First-principles data

r2SCAN+rVV10 gives SiF2 adsorbed on amorphous Al2O3 with 7.2 OH per nm² (coverage 0.90 per nm², intact) (remark: one small patch, and a learned potential made the glass; the surface is metastable, as it has a lower form; a bond of the surface opens) a minimum Si-O distance between adsorbate Si and surface O of 1.85 angstrom, a shortest H···F hydrogen-bond distance (surface O-H donor) of 1.97 angstrom and a largest Δr(Si–F) upon adsorption of 0.084 angstrom.
r2SCAN+rVV10 predicts that SiCl4/GaN(10-10)-(OH,H) with one OH on every top Ga and one H on every top N (intact molecule, surface coverage 1.01 nm^-2) (remark: at best metastable, as a reacted form is lower in r2SCAN+rVV10) has a minimum Si-O distance between adsorbate Si and surface O of 1.87 angstrom, a shortest H···Cl hydrogen-bond distance (surface N-H donor) of 2.42 angstrom and a largest Δr(Si–Cl) upon adsorption of 0.317 angstrom.